Calculated properties

crystal & experiment & method & B$_{0}$ [GPa] \\
\hline
rhombohedral BN & bulk modulus 33.4 GPa (rhombohedral, energy-dispersive XRD) & LDA & 143 \\